First-principles data

Al2RhTa3O6F12 (P-3) | r²SCAN+rVV10 | ΔE_f -3.2 eV atom⁻¹
SrCaZnP₂ (No. 36) | DFT (r2SCAN) | volume per atom 24 Å3/atom
BaMg₆Si₂As₂ (No. 166), temperature: 300 | Boltzmann equation in PET-MAD, on a structure that the potential relaxed and DFT didn't | off-diagonal fraction κ_OD/κ_L at 300 K (phonon Boltzmann transport, MLFF) 3.51 % | 4-phonon scattering normalised by total scattering for heat-transporting modes at 300 K (phonon Boltzmann equation, MLFF) 6.6 % | Λ at κ_cum/κ_L = 0.5 (MLP-based phonon BTE, 300 K) 20.6 nm | MLIP lattice thermal conductivity in the a direction at 300 K from the phonon BTE 5.07 W/m-K | BTE-calculated LTC along the b axis at 300 K using a machine-learning force field (MLFF) 5.07 W/m-K | c-axis lattice thermal conductivity at 300 K from the Boltzmann transport equation with a machine-learned potential 2.29 W/m-K
Li3Cu2Zn4 (P-3m1), (01-13) surface | DFT (r2SCAN) | surface energy γ 1.1 J/m²
Ga₂SiTe (No. 122), carriers: holes | PBEsol, with HSE06's band energies | hole mobility along the highest-mobility axis (full matrix elements) 670 cm² V⁻¹ s⁻¹ | basal-plane hole mobility (tetragonal, trigonal or hexagonal crystal) 670 cm² V⁻¹ s⁻¹ | mobility of holes in the c direction for tetragonal, trigonal or hexagonal symmetry 490 cm² V⁻¹ s⁻¹ | p-type weighted mobility μ_p(m_d*/m_0)^(3/2) 96 cm² V⁻¹ s⁻¹ | momentum scattering time of holes 120 fs | thermopower magnitude at a hole density of 10¹⁸ cm⁻³ from the same model 320 μV/K
YBi₃Te₆ (No. 166) | hybrid DFT (HSE06) | computed band gap 1.3 eV
CuGa₃P₂S₂ (No. 6), carriers: electrons | HSE06 with spin-orbit coupling where it matters, at 300 K | conduction-band DOS effective mass from HSE06 0.22 m_e
TaMo₂ (No. 139) | DFT (r2SCAN) | shear modulus of elasticity 116 GPa | Young's modulus (Y) 301 GPa